Computed values

* a-In-Zn-O (cation ratio In:Zn = 5:1), In atom (bonded to 5 O at 2.06 to 2.29 Å), defect-free, quenched sample 5: HSE06 on r2SCAN geometries (remark: such values missed their lab check, which had only other elements; a learned potential made the glass) ¹¹⁵In quadrupolar coupling constant C_Q 245 MHz
* amorphous indium gallium zinc oxide with an atomic ratio of In:Ga:Zn = 10:1:1, In atom (bonded to 5 O; 3.35 Å from the defect) at interstitial H (charge -1; as a hydroxyl; nearest metals Zn at 2.5 Å, In at 2.6 Å, In at 2.8 Å, In at 2.9 Å and In at 3.3 Å): HSE06 on r2SCAN geometries (remark: such values missed their lab check, which had only other elements; a learned potential made the glass; it may ionize in a larger cell; metals trap two of the electrons, and in HSE06 such forms are almost never as stable as charge +1) ¹¹⁵In quadrupolar coupling constant C_Q 286 MHz
* amorphous indium gallium zinc oxide with an atomic ratio of In:Ga:Zn = 2:3:1, In atom (bonded to 6 O; 2.56 Å from the defect) at an O vacancy holding two H (charge +2; as one H on metal and a hydroxyl; the missing O was bonded to 2 In and 1 Ga; nearest metals Ga at 1.8 Å, In at 2.1 Å, In at 2.5 Å, Ga at 2.9 Å and Zn at 3.1 Å): HSE06 on r2SCAN geometries (remark: such values missed their lab check, which had only other elements; a learned potential made the glass) ¹¹⁵In quadrupolar coupling constant C_Q -255 MHz
* amorphous In-Ga-Zn oxide (In:Ga:Zn = 3:1:2), In atom (bonded to 6 O; 3.71 Å from the defect) at an O vacancy with one H 2.3 Å away (charge -1; as H on metal; the missing O was bonded to 3 In and 1 Ga; the metals nearest to the vacant site are Ga at 1.8 Å, In at 2.1 Å, In at 2.3 Å, In at 2.7 Å and Zn at 3.0 Å): LAK on r2SCAN geometries (remark: such values missed their lab check, which had only other elements; a learned potential made the glass; the structure isn't a minimum in HSE06; it may ionize in a larger cell; metals trap two of the electrons, and in HSE06 such forms are almost never as stable as charge +1) ¹¹⁵In quadrupolar coupling constant C_Q 155 MHz
* amorphous indium gallium zinc oxide with an atomic ratio of In:Ga:Zn = 4:1:1, In atom (bonded to 5 O; 3.93 Å from the defect) at interstitial H (charge -1; as a hydroxyl; nearest metals In at 2.5 Å, In at 2.5 Å, Zn at 2.5 Å, In at 2.8 Å and In at 3.0 Å): LAK on r2SCAN geometries (remark: such values missed their lab check, which had only other elements; a learned potential made the glass; metals trap two of the electrons, and in HSE06 such forms are almost never as stable as charge +1; includes a lasting rearrangement of the glass) ¹¹⁵In quadrupolar coupling constant C_Q -223 MHz
* amorphous indium gallium zinc oxide with an atomic ratio of In:Ga:Zn = 3:1:1, In atom (bonded to 5 O at 2.06 to 2.29 Å), defect-free, quenched sample 6: HSE06 on r2SCAN geometries (remark: such values missed their lab check, which had only other elements; a learned potential made the glass) ¹¹⁵In quadrupolar coupling constant C_Q 173 MHz
* low-density amorphous InGaZnO<sub>4</sub> (5.24 g/cm³), In atom (bonded to 4 O; 3.73 Å from the defect) at an O vacancy with one H 4.2 Å away (charge -1; as H on metal; the missing O was bonded to 2 In and 1 Zn; the metals nearest to the vacant site are In at 1.6 Å, In at 1.8 Å, Zn at 2.2 Å, Zn at 2.6 Å and In at 3.4 Å): LAK on r2SCAN geometries (remark: such values missed their lab check, which had only other elements; a learned potential made the glass; metals trap two of the electrons, and in HSE06 such forms are almost never as stable as charge +1) ¹¹⁵In quadrupolar coupling constant C_Q 260 MHz
* amorphous In-Zn oxide (In:Zn = 2:1), In atom (with a share of the trapped electrons; neighbours O at 2.15, 2.25, 2.31 and 2.31 Å; nearest metal In at 2.77 Å; 2.65 Å from the defect) at interstitial H (charge -1; as a hydroxyl; nearest metals In at 2.5 Å, Zn at 2.5 Å, In at 2.6 Å, In at 2.7 Å and In at 3.0 Å): r2SCAN (remark: such values missed their lab check, which had only other elements; a learned potential made the glass; it may ionize in a larger cell; metals trap two of the electrons, and in HSE06 such forms are almost never as stable as charge +1; the sign means little, as η is near 1) ¹¹⁵In quadrupolar coupling constant C_Q 218 MHz, η<sub>Q</sub> 0.97
* a-In-Ga-O (cation ratio In:Ga = 3:1), In atom (bonded to 5 O at 2.07 to 2.25 Å), defect-free, quenched sample 7: r2SCAN (remark: such values missed their lab check, which had only other elements; a learned potential made the glass; the sign means little, as η is near 1) ¹¹⁵In quadrupolar coupling constant C_Q 195 MHz, η<sub>Q</sub> 0.98
* amorphous In-Ga-Zn oxide (In:Ga:Zn = 2:1:1), In atom (bonded to 5 O; 2.74 Å from the defect) at an O vacancy holding two H (charge 0; as two H on metals; the missing O was bonded to 3 In; nearest metals In at 1.9 Å, In at 2.1 Å, In at 2.3 Å, In at 3.1 Å and Ga at 3.4 Å): HSE06 on r2SCAN geometries (remark: such values missed their lab check, which had only other elements; a learned potential made the glass) ¹¹⁵In quadrupolar coupling constant C_Q -237 MHz
* amorphous indium gallium zinc oxide with an atomic ratio of In:Ga:Zn = 3:2:1, In atom (bonded to 5 O at 2.06 to 2.20 Å) (the higher in coupling of 2 such), defect-free, quenched sample 8: HSE06 on r2SCAN geometries (remark: such values missed their lab check, which had only other elements; a learned potential made the glass) ¹¹⁵In quadrupolar coupling constant C_Q 301 MHz
* In<sub>2</sub>O<sub>3</sub> with an amorphous structure, In atom (neighbours O at 2.16, 2.20, 2.20, 2.20 and 2.21 Å; H at 1.90 Å; nearest metal In at 3.10 Å; 1.9 Å from the defect) at an O vacancy holding one H (charge +1; as H on metal; the missing O was bonded to 4 In; nearest metals In at 2.0 Å, In at 2.1 Å, In at 2.2 Å, In at 2.9 Å and In at 3.5 Å): LAK on r2SCAN geometries (remark: such values missed their lab check, which had only other elements; a learned potential made the glass) ¹¹⁵In quadrupolar coupling constant C_Q 87 MHz, η<sub>Q</sub> 0.33
* amorphous In-Ga-Zn oxide (In:Ga:Zn = 2:1:3), In atom (bonded to 6 O; 3.98 Å from the defect) at an O vacancy holding one H (charge -1; as H on metal; the missing O was bonded to 1 In and 3 Zn; nearest metals In at 1.6 Å, Zn at 2.0 Å, Zn at 2.0 Å, Zn at 2.2 Å and Zn at 3.1 Å): r2SCAN (remark: such values missed their lab check, which had only other elements; a learned potential made the glass; it may ionize in a larger cell; metals trap two of the electrons, and in HSE06 such forms are almost never as stable as charge +1) ¹¹⁵In quadrupolar coupling constant C_Q 142 MHz, η<sub>Q</sub> 0.04
* a-In-Zn-O (cation ratio In:Zn = 1:1), In atom (bonded to 4 O; 3.79 Å from the defect) at an O vacancy holding two H (charge +2; as one H on metal and a hydroxyl; the missing O was bonded to 3 In and 1 Zn; nearest metals Zn at 1.8 Å, In at 2.2 Å, In at 2.3 Å, In at 2.8 Å and In at 3.0 Å): LAK on r2SCAN geometries (remark: such values missed their lab check, which had only other elements; a learned potential made the glass) ¹¹⁵In quadrupolar coupling constant C_Q 310 MHz
* a-In-Ga-O (cation ratio In:Ga = 1:2), In atom (bonded to 5 O at 2.05 to 2.22 Å), defect-free, quenched sample 4: HSE06 on r2SCAN geometries (remark: such values missed their lab check, which had only other elements; a learned potential made the glass) ¹¹⁵In quadrupolar coupling constant C_Q -206 MHz
* a-In-Zn-O (cation ratio In:Zn = 1:2), In atom (bonded to 5 O; 3.73 Å from the defect) at an O vacancy (charge +2; the missing O was bonded to 2 In and 2 Zn; nearest metals Zn at 2.1 Å, Zn at 2.3 Å, In at 2.4 Å, In at 2.4 Å and Zn at 2.8 Å): LAK on r2SCAN geometries (remark: such values missed their lab check, which had only other elements; a learned potential made the glass; includes a lasting rearrangement of the glass) ¹¹⁵In quadrupolar coupling constant C_Q -149 MHz
* amorphous In-Ga-Zn oxide (In:Ga:Zn = 5:1:6), In atom (bonded to 6 O; 3.78 Å from the defect) at an O vacancy holding one H (charge -1; as H on metal; the missing O was bonded to 1 In, 1 Ga and 2 Zn; nearest metals Ga at 1.5 Å, Zn at 1.9 Å, In at 2.0 Å, Zn at 2.7 Å and Zn at 2.8 Å): LAK on r2SCAN geometries (remark: such values missed their lab check, which had only other elements; a learned potential made the glass; it may ionize in a larger cell; metals trap two of the electrons, and in HSE06 such forms are almost never as stable as charge +1) ¹¹⁵In quadrupolar coupling constant C_Q 180 MHz
* amorphous indium gallium zinc oxide with an atomic ratio of In:Ga:Zn = 2:1:2, In atom (bonded to 5 O; 3.74 Å from the defect) at an O vacancy with one H 2.3 Å away (charge -1; as H on metal; the missing O was bonded to 2 In and 1 Zn; the metals nearest to the vacant site are In at 1.6 Å, In at 1.8 Å, Zn at 2.3 Å, Zn at 2.8 Å and Zn at 3.3 Å): r2SCAN (remark: such values missed their lab check, which had only other elements; a learned potential made the glass; metals trap two of the electrons, and in HSE06 such forms are almost never as stable as charge +1) ¹¹⁵In quadrupolar coupling constant C_Q -319 MHz, η<sub>Q</sub> 0.19
* amorphous indium gallium zinc oxide with an atomic ratio of In:Ga:Zn = 1:3:6, In atom (bonded to 5 O at 2.12 to 2.23 Å), defect-free, quenched sample 6: r2SCAN (remark: such values missed their lab check, which had only other elements; a learned potential made the glass) ¹¹⁵In quadrupolar coupling constant C_Q 190 MHz, η<sub>Q</sub> 0.28
* amorphous In-Ga-Zn oxide (In:Ga:Zn = 5:1:3), In atom (bonded to 6 O; 2.61 Å from the defect) at interstitial H (charge -1; as a hydroxyl; nearest metals In at 2.5 Å, In at 2.5 Å, Zn at 2.5 Å, In at 2.6 Å and In at 2.7 Å): r2SCAN (remark: such values missed their lab check, which had only other elements; a learned potential made the glass; it may ionize in a larger cell; metals trap two of the electrons, and in HSE06 such forms are almost never as stable as charge +1; includes a lasting rearrangement of the glass) ¹¹⁵In quadrupolar coupling constant C_Q 106 MHz, η<sub>Q</sub> 0.24
* a-In-Ga-O (cation ratio In:Ga = 2:1), In atom (neighbours O at 2.11, 2.17, 2.23, 2.26, 2.38 and 2.61 Å; H at 1.86 Å; nearest metal Ga at 3.00 Å; 1.86 Å from the defect) at an O vacancy with one H 2.6 Å away (charge -1; as H on metal; the missing O was bonded to 2 In and 1 Ga; the metals nearest to the vacant site are In at 1.4 Å, In at 1.9 Å, Ga at 2.2 Å, In at 3.4 Å and In at 3.4 Å): LAK on r2SCAN geometries (remark: such values missed their lab check, which had only other elements; a learned potential made the glass; metals trap two of the electrons, and in HSE06 such forms are almost never as stable as charge +1) ¹¹⁵In quadrupolar coupling constant C_Q 238 MHz, η<sub>Q</sub> 0.76